Calculated properties

## SmBiO4 (space group C2/c, no. 15)
r²SCAN+rVV10 results
remark: 4f moments left out
net magnetic moment: 0.0 μB/atom

## BiGeTe3 (space group R-3, no. 148)
r2SCAN results
net magnetic moment: 0.0 μB/atom

## Zr2Pd3Cd (space group P4mm)
r2SCAN results
net magnetic moment: 0.0 μB/atom

## Zr3In2Al (space group P4/mmm, no. 123)
r²SCAN+rVV10 results
net magnetic moment: 0.0 μB/atom

## Rb2AgVS4 (space group Fddd)
r²SCAN+rVV10 results
net magnetic moment: 0.0 μB/atom

## TiRh36Sn23 (space group R3, no. 146)
r2SCAN results
net magnetic moment: 0.0 μB/atom

## Cs2W(O2)4 (space group P21/c, no. 14)
r²SCAN+rVV10 results
net magnetic moment: 0.0 μB/atom

## Ga3SiCN3 (space group Pm)
r²SCANh results
net magnetic moment: 0.0 μB/atom

## Sc8CoCu2 (space group C2/m, no. 12)
r2SCAN results
net magnetic moment: 0.1 μB/atom

## Cs12Pb11ZnBr24Cl12 (space group P1)
HSEsol results
net magnetic moment: 0.0 μB/atom

## Y24Al7ReO48 (space group P1)
r2SCAN results
remark: the magnetic order is undecided
net magnetic moment: 0.0 μB/atom

## Rb24Pb7AsF48 (space group P1, no. 1)
r2SCAN results
remark: the magnetic order is undecided
net magnetic moment: 0.0 μB/atom

## rocksalt InAs
r2SCAN results
net magnetic moment: 0.0 μB/atom

## HgZn26O27 (space group F-43m)
HSE06 results
net magnetic moment: 0.0 μB/atom

## Gd2Rh2Pb (space group Cmmm, no. 65)
r²SCAN+rVV10 results
remark: the magnetic order is undecided
net magnetic moment: 0.0 μB/atom

## Na2ZrO3 (space group C2/c, no. 15)
HSE06 results
net magnetic moment: 0.0 μB/atom

## LiZnCl3 (space group C2/m, no. 12)
r²SCAN+rVV10 results
net magnetic moment: 0.0 μB/atom

## CaMgSi2As4 (space group I-4, no. 82)
r2SCAN results
net magnetic moment: 0.0 μB/atom

## La7YCu16O32 (space group C2, no. 5)
HSE06 results
remark: the magnetic order is undecided
net magnetic moment: 0.0 μB/atom

## YCuAl (space group P-62m, no. 189)
r2SCAN results
net magnetic moment: 0.0 μB/atom

## Ti8Mo2Ir (space group C2/m)
r2SCAN results
net magnetic moment: 0.0 μB/atom

## In3AsSe3 (space group Pmm2, no. 25)
r2SCAN results
net magnetic moment: 0.0 μB/atom

## Cu2HgGeTe3Se (space group Cm, no. 8)
r²SCAN+rVV10 results
net magnetic moment: 0.0 μB/atom

## SrHf4N6 (space group Cmcm, no. 63)
r²SCANh results
net magnetic moment: 0.0 μB/atom